| Formula | Symmetry | Case | Functional | Remark | Energy of substitution [eV] |
|---|---|---|---|---|---|
| monoclinic yttria | C2/m | gadolinium at the yttrium position (GdY) (site 2 of 3), substituted fraction x = 1/18 | DFT-r2SCAN | - | 0.4 |
| akimotoite (magnesium metasilicate) | - | ruthenium at the magnesium position (RuMg), substituted fraction x = 1/14 | DFT-r2SCAN | - | 6.1 |
| Pb5SnS5Se | P3m1 | tellurium at the selenium position (TeSe), substituted fraction x = 1/4 | r2SCAN+rVV10 | - | 0.5 |
| Sr2Au3Al4Sb | P-4m2 | indium at the gold position (InAu) (4-fold site), substituted fraction x = 1/12 | DFT-PBEsol | - | 0.6 |
| famatinite-type Cu3AsSe4 | - | sodium at the copper position (NaCu) (site 2 of 2), substituted fraction x = 1/15 | r2SCAN+SOC | doubtful: it includes the strain energy of another functional's geometry | -1.0 |
| Ti2AlC MAX phase | P63/mmc | scandium at the titanium position (ScTi), substituted fraction x = 1/16 | revTPSS | doubtful: it includes the strain energy of another functional's geometry | 0.8 |
| Sn2Si3C2Ge3 | I-4m2 | Pb substituting for Si (next to 4 C), 1 in 15 | DFT-HSE06 | - | 0.6 |
| LaNi2Al3 | P6/mmm | strontium at the lanthanum position (SrLa), substituted fraction x = 1/9 | DFT-HSE06 | - | 1.5 |